Pd2P4S11O (No. 3) was studied in r2SCAN, where its energy of formation equals -0.39 eV/atom.

Within r2SCAN+rVV10+SOC, K2CaCdSb2 (P-4m2) (-1.2% uniaxial strain along [100]) is found to have a volume of 33.8 Å³/atom.